First-principles data

With r2SCAN+rVV10, we obtain for the reaction SiH3(NiPr2) → SiH3* + NiPr2* (dissociative adsorption) on bare Cu(111) (0.88 nm² cell) (remark: not checked against measurements) an E_ads before reaction (negative = bound) of -1.21 eV, a reaction energy relative to the separated reactants of -0.69 eV and an energy of reaction from isolated reactants to product, at the best site identified of -0.80 eV. With HSE06, we obtain for a substitutional Ba impurity at the Hf site paired with a substitutional W impurity at the Hf site in monoclinic HfO2 [#14] (charge +1, spin 1/2, about C1 symmetry, nucleus: O with 3 Hf at 2.01 to 2.88 Å, 1 O at 2.03 Å and 1 Ba at 2.45 Å, 2.03 Å from the atom with the most spin) (remark: a lower, rearranged state exists) an oxygen-17 hyperfine interaction tensor eigenvalue closest to zero of 2.61 MHz, an intermediate-magnitude principal value of the ¹⁷O hyperfine tensor of 4.23 MHz, an oxygen-17 hyperfine interaction tensor eigenvalue farthest from zero of -207 MHz and a core spin-polarisation contribution to A_iso(¹⁷O) of 60.4 MHz. With HSE06 (partly with r2SCAN force constants) + T-matrix and Boltzmann transport, we obtain for a substitutional K impurity at the C site in 4H-SiC (4H polytype, hexagonal (h) C site, charge +1, 2 unpaired electrons, no free-carrier scattering, 1e20 defects/cm³, 300 K, relaxation-time approximation) (remark: the same calculation in r2SCAN missed its lab check on dopants that give free carriers; the defect's scattering is probably a little low; leaves out scattering by the defect's spin or reorientation; from a small supercell, whose images affect the defect strongly) a frequency up to which the spectral thermal conductivity integrates to 50% of κ_lat of 2.4 THz and a mean free path below which phonons carry 50% of the heat of 1700 nm. With r2SCAN with semicore states, we obtain for an O atom (bonded to 1 Ga and 2 Zn at 1.85 to 1.97 Å) in a-Ga-Zn-O (cation ratio Ga:Zn = 5:1) (defect-free, quenched sample 6) (remark: such values missed their lab check; a learned potential made the glass; the sign means little, as η is near 1) a ¹⁷O NMR quadrupolar coupling parameter C_Q of 4.36 MHz. With GGA-PBEsol, we obtain for the band of the C-C stretch of CH3 bonded to C (the lower in wavenumber of 2 such; 2 modes per cell) at the reacting site before the step O-SiH2(NEt2)* + H2O → O-SiH2(OH)* + HNEt2 (earlier: SiH2(NEt2)2 binds at O-H and loses NEt2 as HNEt2) on a-InGaZnO4 terminated by OH at an areal density of 6.9 nm⁻² (1.2 nm² cell) (remark: not checked against measurements; one small patch, and a learned potential made the glass) an infrared intensity per cell for polarization perpendicular to the surface of 0.5 km/mol. With harmonic transition-state theory on optB88-vdW//rev-vdW-DF2, we obtain for the reaction HCOOH* → CHOH* + O* on Mo(110) precovered with 1.8 CH2CHCHCH2 per nm² (1.12 nm² cell) (remark: the same calculation in rev-vdW-DF2 missed its lab check on clean surfaces' barriers; the layer has a lower arrangement that the search missed; the barrier may be too high, as the path starts above the reactants' lowest state; any barrier to entering the layer is left out) a log10(sr) at 300 °C, with sr the reactive sticking coefficient without blocking by the layer of 0.0. With r²SCAN, we obtain for an O atom (bonded to 1 In, 1 Ga and 2 Zn; 2.68 Å from the defect) at an O vacancy with one H 2.3 Å away (charge -1; as H on metal; the missing O was bonded to 1 Ga and 3 Zn; the metals nearest to the vacant site are Ga at 1.5 Å, Zn at 1.7 Å, Zn at 1.7 Å, Zn at 2.6 Å and In at 3.4 Å) in amorphous In-Ga-Zn oxide (In:Ga:Zn = 1:3:6) (remark: not checked against measurements; a learned potential made the glass; metals trap two of the electrons, and in HSE06 such forms are almost never as stable as charge +1; without the cell's charged background, about 0.2 eV higher per unit of positive charge; with the core hole its sign may differ) a ΔEB(O 1s, initial state) with respect to the pristine-film O average of -0.17 eV and a ΔEB(O 1s, initial state) with respect to the same site in the defect-free cell of -0.16 eV. With HSE06, we obtain for Bi at a substitutional site paired with the C interstitial in c-Si (net spin 0 μB at charge +1 and 1 μB at charge 0, in a metastable form at charge 0) (remark: such barriers missed their lab check, and real ones can be far lower) a hole capture barrier from Marcus theory (initial charge state 0) of 0.56 eV.